Compound & Case & Method & Remark & Quadrupole coupling C_Q of ¹⁷O [MHz] & Field-gradient asymmetry η \\
\hline
amorphous InGaZnO4 & O atom (bonded to 2 In and 1 Zn; to 2 In, 1 Ga and 1 Zn without the defect; 3.70 Å from the defect) at interstitial H (charge +1; as a hydroxyl; nearest metals Ga at 2.6 Å, In at 2.6 Å, Zn at 2.6 Å, Zn at 2.9 Å and Ga at 3.2 Å) & r²SCAN & such values missed their lab check; a learned potential made the glass; includes a lasting rearrangement of the glass & 3.24 & 0.65 \\
amorphous form of In2O3 & O atom (bonded to 3 In; 3.27 Å from the defect) at an O vacancy (charge 0; the missing O was bonded to 3 In; nearest metals In at 1.5 Å, In at 1.8 Å, In at 3.0 Å, In at 3.6 Å and In at 3.7 Å) & r²SCAN & such values missed their lab check; a learned potential made the glass & 4.91 & 0.58 \\